compound & case & functional & Zr-O bond distance (bond to the leaving group) [angstrom] \\
\hline
the first intermediate in the aqueous cleavage of the Zr-O bond of Zr(OH)F2-OZr(OH)3 (a cluster model of ZrO2) by HF & 3 further explicit waters, etchant at 1 mol/L, a path on which the metal first binds the new group; at this point: with the bond whole and a new group other than water on the metal & B3LYP-D4/C-PCM & 1.991 \\